Formula, Space group, System, Functional, Remark, Surface energy [J/m²]
magnesium zinc sulfide (MgZnS2), "Pmc2_1, orthorhombic", "(010)-oriented surface, 13.5 Å slab", r²SCAN, -, 0.63
(110) Nb6CP2 surface, "C2/m, monoclinic", 12.7 Å slab, r2SCAN+SOC, doubtful: it includes the strain energy of another functional's geometry, 2.72